Simulation summary

r2SCAN run on Mn₂C (No. 162) finished: largest atomic moment = 2.54 μB, magnetisation = 1.97 T, size of the spin polarisation at Fermi level = 39 %, lead of parallel spins over the best other order = 45 meV per magnetic atom
r²SCAN+rVV10 run on Cs₂Sc₄S₅ (No. 164) (remark: the magnetic order is undecided) finished: largest atomic moment = 0.04 μB, magnetisation = 0.02 T, size of the spin polarisation at Fermi level = 6 %
HSE06 run on CaBiNiSbO₆ (No. 7) finished: largest atomic moment = 1.73 μB, magnetisation = 0.00 T, lead of parallel spins over the best other order = -4 meV per magnetic atom
r2SCAN run on Fe₃Pt₅Si (No. 123) finished: largest atomic moment = 3.39 μB, magnetisation = 0.96 T, size of the spin polarisation at Fermi level = 39 %, lead of parallel spins over the best other order = 11 meV per magnetic atom
r2SCAN run on Na₅Ca₇Co₄N₁₂ (No. 5) finished: largest atomic moment = 1.68 μB, magnetisation = 0.00 T, size of the spin polarisation at Fermi level = 11 %, lead of parallel spins over the best other order = -28 meV per magnetic atom
HSE06 run on Zn₁₄AuHf₁₃O₄₂ (No. 1) (remark: the magnetic order is undecided) finished: largest atomic moment = 0.37 μB, magnetisation = 0.01 T
r2SCAN run on Ti₄ReN₅ (No. 87) (remark: the magnetic order is undecided) finished: largest atomic moment = 0.10 μB, magnetisation = 0.02 T, size of the spin polarisation at Fermi level = 10 %, lead of parallel spins over the best other order = 0.0 meV per magnetic atom
r2SCAN run on Sc₂ZnTe (No. 63) (remark: the magnetic order is undecided) finished: largest atomic moment = 0.13 μB, magnetisation = 0.06 T, size of the spin polarisation at Fermi level = 19 %, lead of parallel spins over the best other order = 2 meV per magnetic atom
r2SCAN run on V₂CH₂ (No. 12) finished: largest atomic moment = 0.60 μB, magnetisation = 0.00 T, size of the spin polarisation at Fermi level = 0.00 %, lead of parallel spins over the best other order = -8.2 meV per magnetic atom
r2SCAN run on Fe₆CoAu₂ (No. 71) finished: largest atomic moment = 3.03 μB, magnetisation = 1.90 T, size of the spin polarisation at Fermi level = 47 %, lead of parallel spins over the best other order = 48 meV per magnetic atom
r2SCAN run on Ni₃N (No. 65) finished: largest atomic moment = 1.08 μB, magnetisation = 0.00 T, size of the spin polarisation at Fermi level = 0.00 %, lead of parallel spins over the best other order = -17 meV per magnetic atom
r²SCAN+U run on NaTi₇V₇O₂₄(SO₄) (No. 1) finished: largest atomic moment = 1.57 μB, lead of parallel spins over the best other order = -1 meV per magnetic atom